Calculated properties

We ran an optimally tuned hybrid (PBE-based) on BeP2O4F4 (space group I4_122) and found that its calculated excess of the least direct gap over the band gap, by the optimally tuned hybrid is 0.00 eV, its tuned share of exact exchange at short range is 39.5 % and its spread of the Wannier function that it's tuned on is 3.38 Å². We ran r²SCAN on CaSO4 (space group Fmm2) and found that its density is 2.98 g/cm³, its energy above competing phases is 5 meV/atom and its cohesive energy is 5.12 eV/atom. Experimentally, CaSO4 (Cmcm) has a cohesive energy of 2887.8 kJ/mol (298 K, standard enthalpy of atomisation). Experimentally, CaSO4 (anhydrite, Cmcm) has a density of 2.9 g/cm³. We ran GGA-PBE on Mn3GeN (space group Cmcm) and found that its largest atomic moment is 2.04 μB, its magnetisation is 0.00 T, its size of the spin polarisation at Fermi level is 0.0 % and its lead of parallel spins over the best other order is -21 meV per magnetic atom. Measurements on Mn3GeN (T4 tetragonal, I4/mcm) find a saturation moment per atom of 0.158 μB (approximate, extrapolated to 0 K and infinite field). When ordered PtSn0.5Si0.5 (space group P2_1/c) is calculated with r²SCAN, the density is 12.76 g/cm³, the energy above competing phases is 38 meV/atom, the cohesive energy is 5.43 eV/atom and the states at Fermi level is 0.30 per eV per atom.